Nd2LuGa5O12 in I4_122; HSE06 hybrid DFT (remark: 4f levels left out); calculated band-gap energy: 5.02 eV
CaTm5MgS8 in Immm; r2SCAN, from the optical spectrum; ħω_p (Drude): 4.20 eV
Pb4MgSeS4 in I4/m; r2SCAN+rVV10; magnetic moment per atom: 0.00 μB per atom
Ba4Bi3HgO12 in R-3; r2SCAN+rVV10; volume: 15.9 A^3/atom
β-sodium trioxovanadate(V); r2SCAN meta-GGA; r2SCAN electronic dielectric constant: 3.33
Fe2Si3 in P-4c2; r2SCAN meta-GGA; volume: 11.7 A^3/atom
Mg2AgB3 in R-3m; r2SCAN meta-GGA; G: 82 GPa; modulus of elasticity: 200 GPa
zircon-type yttrium arsenate in I4_1/amd; HSE06 hybrid DFT; calculated direct gap Eg^dir: 6.11 eV